Computed values

CoPt2O6 (space group P-31m) by r2SCAN+U => magnetic moment 0.56 μB/atom
Li6MnFe2O6 (space group #12) by r2SCAN+U => magnetic moment 0.20 μB/atom
NaU2O2Br6 (space group #71) by r2SCAN+rVV10 => magnetic moment 0.00 μB/atom
YCrS3 (space group #62) by r²SCAN => magnetic moment 0.00 μB/atom
BaCaCuO3 (space group #12) by r²SCAN => magnetic moment 0.00 μB/atom
C6H4Cl2CoN2 (space group #62) by r2SCAN+rVV10 => magnetic moment 0.20 μB/atom
HfCo2Zn (space group #123) by r²SCAN => magnetic moment 0.00 μB/atom
Fe7InN2 (space group #225) by r²SCAN => magnetic moment 1.76 μB/atom
Zn3MnO4 (space group #121) by r2SCAN+U => magnetic moment 0.00 μB/atom
K3InNp2S6 (space group #12) by r2SCAN+rVV10 => magnetic moment 0.67 μB/atom
SrRhV2O8 (space group #164) by r²SCAN => magnetic moment 0.08 μB/atom
Mn2Co4Sn2C (space group #139) by r²SCAN => magnetic moment 0.00 μB/atom
BaFe2(PO4)2 (space group #152) by r2SCAN+U => magnetic moment 0.00 μB/atom
NpRhIr2B2 (space group #65) by r²SCAN => magnetic moment 0.64 μB/atom
Li3PaU2Se6 (space group #12) by r²SCAN => magnetic moment 0.00 μB/atom
CoZr2S4 (space group #8) by r²SCAN => magnetic moment 0.14 μB/atom